DFT results

When the (001) ZnSb2 surface (Pa-3) (13.1 Å film) is calculated with DFT-LDA, the E_surf is 0.47 J m⁻².